Simulation summary

With DFT-HSE06, we obtain for a (110)-oriented β-barium hexafluorozirconate surface (15.8 Å slab) a CBM depth below vacuum of 1.30 eV. With DFT-HSE06, we obtain for Vac_Pb (q = 0) (next to 1 S and 3 Te) in Pb3Cd5S6Te2 (Cm, no. 8) (32-atom simulation cell, with respect to the elemental phases) a formation energy E_f of 1.19 eV.